Simulation summary

Compound & Symmetry & Functional & Result & observed \\
\hline
Ta2IrTe6 & C2/m & r²SCAN+rVV10 & interband ε$_{2}$ at 3 eV 9.5; interband ε$_{2}$ at 5 eV 11 & - \\
Co-Ni compound Co$_{2}$Ni$_{3}$ & No. 166 & r²SCAN & volume magnetization μ$_{0M}$ 1.29 T; spin polarisation P(E$_{F}$) -72 % & Ni0.6Co0.4 (alloy, fcc, Fm-3m): saturation magnetisation = 1.16 T \\